DFT results

crystal  space group  case  functional  remark  result
monoclinic ZrO2  P21/c  point defect Sn(Zr), charge -1, spin 1/2, about C1 symmetry, nucleus: O with 2 Zr at 2.01 to 2.12 Å and 1 Sn at 2.07 Å, 2.07 Å from the atom with the most spin  r²SCAN on HSE06 geometries  this charge is never the stable one; in a test radical the isotropic part was over 25% off the all-electron value  ¹⁷O isotropic hyperfine coupling constant -61.8 MHz; anisotropic ¹⁷O hyperfine coupling constant b (A∥ = a + 2b) -8.96 MHz
B1 MgO  -  V(Mg)-Sc(Mg) pair, charge +1, spin 1, about C2v symmetry, nucleus: O with 6 Mg at 2.06 to 2.13 Å, 2.94 Å from the atom with the most spin, mean of 2 alike  hybrid DFT (HSE06)  HSE06, which gave the structure, may spread the hole too far  ¹⁷O isotropic hyperfine coupling constant -0.81 MHz; anisotropic ¹⁷O hyperfine coupling constant b (A∥ = a + 2b) -2.43 MHz; nuclear quadrupole coupling constant of ¹⁷O -0.65 MHz; EFG asymmetry parameter η 0.57; spin density integrated over the atom's Voronoi cell 0.026 electrons; l = 1 component of the spin population in the atom's PAW sphere 0.024 electrons
beta-Ga2O3  -  Hf(Ga)-Ca(Ga) pair, charge +1, spin 1/2, on the Ga site with 6 O at a mean 2.00 Å and the Ga site with 6 O at a mean 2.00 Å, about C1 symmetry, nucleus: O with 3 Ga at 1.84 to 1.97 Å, 2.77 Å from the atom with the most spin  DD-PBE0 on HSE06 geometries  -  ¹⁷O isotropic hyperfine coupling constant -14.2 MHz; anisotropic ¹⁷O hyperfine coupling constant b (A∥ = a + 2b) -10.9 MHz; nuclear quadrupole coupling constant of ¹⁷O 4.25 MHz; spin density integrated over the atom's Voronoi cell 0.060 electrons
monoclinic HfO2  P21/c  Al on Hf's site next to interstitial Cu, charge -1, spin 1/2, about C1 symmetry, nucleus: O with 4 Hf at 2.08 to 2.29 Å, 2.47 Å from the atom with the most spin  PBEsol on HSE06 geometries  this charge is never the stable one  ¹⁷O isotropic hyperfine coupling constant -33.3 MHz; anisotropic ¹⁷O hyperfine coupling constant b (A∥ = a + 2b) -8.67 MHz; nuclear quadrupole coupling constant of ¹⁷O -0.77 MHz; spin density integrated over the atom's Voronoi cell 0.069 electrons